## beta-Si3N4 [P63/m], interstitial Ir, charge +2, spin 1/2, about Ci symmetry, nucleus: Si with 4 N at 1.72 to 1.81 Å, 3.45 Å from the atom with the most spin, mean of 2 alike
HSE results
remark: the isotropic part lacks core polarization
weakest principal silicon-29 hyperfine coupling: 1.11 MHz
intermediate-magnitude principal value of the ²⁹Si hyperfine tensor: 1.92 MHz
largest-magnitude principal value of the ²⁹Si hyperfine tensor: 2.04 MHz

## 3C-SiC, substitutional Mn impurity at the Si site (MnSi), 3C polytype, charge 0, spin 3/2, about Cs symmetry, nucleus: Si with 4 C at 1.88 to 1.89 Å, 3.09 Å from the atom with the most spin, mean of 2 alike, the lower in isotropic coupling's size of 2 such
HSE results
remark: the isotropic part lacks core polarization
weakest principal silicon-29 hyperfine coupling: -9.55 MHz
intermediate-magnitude principal value of the ²⁹Si hyperfine tensor: -9.76 MHz
largest-magnitude principal value of the ²⁹Si hyperfine tensor: -11.9 MHz

## Si, Al–Se defect pair (AlSi–SeSi), charge 0, spin 1/2, about C3v symmetry, nucleus: Si with 4 Si at 2.35 to 2.36 Å, 5.81 Å from the atom with the most spin, mean of 6 alike
HSE results
remark: probably depends on the cell's size; the isotropic part lacks core polarization
weakest principal silicon-29 hyperfine coupling: -18.1 MHz
intermediate-magnitude principal value of the ²⁹Si hyperfine tensor: -18.4 MHz
largest-magnitude principal value of the ²⁹Si hyperfine tensor: -19.9 MHz

## zinc blende SiGe, interstitial Co atom (Co<sub>i</sub>), an ordered alloy, charge +1, spin 1, about Td symmetry, nucleus: Si with 4 Ge at 2.40 to 2.44 Å and 1 Co at 2.45 Å, 2.45 Å from the atom with the most spin, mean of 4 alike
HSE results
remark: the isotropic part lacks core polarization
weakest principal silicon-29 hyperfine coupling: -4.19 MHz
intermediate-magnitude principal value of the ²⁹Si hyperfine tensor: -6.28 MHz
largest-magnitude principal value of the ²⁹Si hyperfine tensor: -6.28 MHz